Simulation summary

HSE06 gives Pd$_2$SeS$_3$ (P1) a calculated minimum direct band gap of 1.75 eV. r2SCAN gives Tc$_2$Nb$_2$Ba$_3$O$_{12}$ (P4/mmm) a calculated density of 6.33 g/cm^3, an energy relative to the most stable decomposition products of 31 meV per atom and a cohesive energy per atom of 6.17 eV/atom. r2SCAN predicts that NpTa2O6 (P4/mmm) has a ΔH$_f$ of -3.17 eV/atom. r²SCAN+U gives VSn$_3$Sr$_4$O$_{12}$ (P1) (remark: the magnetic order is undecided) a maximum local magnetic moment of 0.74 μB, a spontaneous magnetization of 0.05 T and a magnetic energy difference ΔE = E$_{other}$ − E$_{FM}$ (lowest-energy other order) of 0.0 meV per magnetic atom. PBE predicts that MnCrAs$_2$ (Pmn2$_1$) has a ΔH$_f$ of -0.21 eV/atom. r2SCAN gives perovskite ScCeO$_3$ a calculated density of 5.90 g/cm^3, an energy relative to the most stable decomposition products of -30 meV per atom and a cohesive energy per atom of 7.09 eV/atom. r²SCAN+rVV10 gives BiBeBa$_2$N (P2$_1$/m) a bulk elastic modulus of 23 GPa. r2SCAN gives CuP$_2$O$_6$ (I-42d) a calculated density of 3.01 g/cm^3, an energy relative to the most stable decomposition products of 28 meV per atom and a cohesive energy per atom of 5.02 eV/atom. r2SCAN predicts that Cs2WO4 (Fd-3m) has an average volume per atom of 22.6 Å3/atom. PBE predicts that La3Ni2O6 (I4/mmm) has a calculated density of 6.78 g/cm^3, an energy relative to the most stable decomposition products of 66 meV per atom, a cohesive energy per atom of 6.22 eV/atom and a DOS at the Fermi level of 0.33 per eV per atom. r2SCAN predicts that CaF$_2$·5H$_2$O (P1) has an average volume per atom of 9.0 Å3/atom. r2SCAN gives YNiIr2Si2 (Imma) a bulk elastic modulus of 200 GPa.